Calculated properties

DFT (PBEsol) run on monoclinic Zr2ZnSi (space group C2), Hf dopant on a Zr site (Hf_Zr) (next to 3 Si and 4 Zn), 1-in-14 replacement finished: substitution energy = 0.16 eV
MACE-MPA-0 (machine-learned potential) run on Hf2InC (space group R3m), Ti substituting for Hf (site 1 of 2), 1 in 14 finished: substitution energy = 0.22 eV
PET-OMat-S (machine-learned potential) run on cubic Cr3Ge (space group Pm-3n), Zn dopant on a Cr site (Zn_Cr), 1-in-24 replacement finished: substitution energy = 1.61 eV
r2SCAN+D3(BJ) run on orthorhombic ZrI2Cl (space group Ama2), Ta dopant on a Zr site (Ta_Zr), 1-in-8 replacement finished: substitution energy = 3.03 eV
DFT (PBEsol) run on tetragonal NpSi3 (space group P4/mmm), Ti dopant on a Np site (Ti_Np), 1-in-8 replacement finished: substitution energy = 0.64 eV
HSE06 hybrid DFT run on monoclinic Lu2O3, S dopant on an O site (S_O) (site 2 of 5), 1-in-18 replacement finished: substitution energy = 3.99 eV
PET-OMat-S (machine-learned potential) run on Nb6Mo5Al (space group C2/m), Ti substituting for Nb (next to 2 Al, 6 Mo and 6 Nb), 1 in 12 finished: substitution energy = -0.16 eV
r2SCAN meta-GGA run on tetragonal Co4AgAl5 (space group P4/mmm), In dopant on an Ag site (In_Ag), 1-in-4 replacement finished: substitution energy = 1.00 eV
HSE06 hybrid DFT run on hexagonal Mg2Cu3P (space group P63/mmc), As dopant on a P site (As_P), 1-in-6 replacement (remark: doubtful: it includes the strain energy of another functional's geometry) finished: substitution energy = 0.14 eV
MACE-MPA-0 (machine-learned potential) run on BaSrPt (space group F-43m), Co substituting for Pt, 1 in 8 finished: substitution energy = 3.15 eV
BEEF-vdW run on SnGe3 (space group P-1), In substituting for Sn (next to 2 Ge and 2 Sn), 1 in 8 (remark: doubtful: it includes the strain energy of another functional's geometry) finished: substitution energy = 0.20 eV
r2SCAN meta-GGA run on K2SnHfSe4 (space group P2/m), In substituting for Sn, 1 in 4 finished: substitution energy = -0.10 eV